Calculated properties

| formula | space group | case | method | surface energy [J m-2] |
|---|---|---|---|---|
| MgSc2O | R3m | (11-20) surface, 6.4 Å film | r2SCAN+D3(BJ) | 1.37 |